Calculated properties

dissociative (e,2e) reaction of gas-phase SFBr leading to neutral SF and the Br⁺ ion by CCSD(T)//ωB97X-D3(BJ) (remark: not checked against measurements) -> thermochemical threshold E$_{th}$(0 K) 13.91 eV
glassy InGaZnO$_4$, O atom (bonded to 2 In and 1 Ga; to 2 In and 2 Ga without the defect; 3.27 Å from the defect) at an O vacancy (charge +2; the missing O was bonded to 1 Ga and 3 Zn; nearest metals Zn at 2.1 Å, Zn at 2.6 Å, Zn at 2.7 Å, Ga at 2.9 Å and In at 3.5 Å) by DFT-r2SCAN (remark: such values missed their lab check; a learned potential made the glass) -> ¹⁷O NMR quadrupolar coupling parameter C_Q 4.43 MHz, electric field gradient asymmetry parameter 0.77